First-principles data

Calculations on an individual zinc atom adsorbed on TiN(111) with a full fluorine adlayer continuing the nitrogen sublattice (no chemical reaction with the support) with DFT-PBEsol (remark: the same calculation in r2SCAN+rVV10 missed its lab check; an idealized termination) yield a single-atom adsorption strength relative to the gas-phase atom (higher = more strongly bound) of 0.02 eV. Calculations on a single Sn adatom on bare Ge(100), with buckled dimers (p(2×2)) (unreacted with the surface) with DFT-PBEsol (remark: the same calculation in r2SCAN+rVV10 missed its lab check; the program warned about an electronic state) yield a single-atom adsorption strength relative to the gas-phase atom (higher = more strongly bound) of 3.29 eV.